Calculated properties

O vacancy near the interface between amorphous Al2O3 and monolayer WSe2, Al2O3 on top, 3.8 Å into the amorphous Al2O3 from interface 2, at a site bonded to 3 Al; HSE06+D3(BJ) (remark: one site in one model; one charge is only metastable; not converged with the cell's size; a lower structure may be missing; this method missed its lab check; includes rebonding); vertical level above valence band of monolayer WSe2 (charge +1 to +2): -0.52 eV; relaxation energy after the vertical transition (charge +1 to +2): 2.66 eV; mass-weighted displacement ΔQ between the charge states (+2/+1): 9.5 amu^½ Å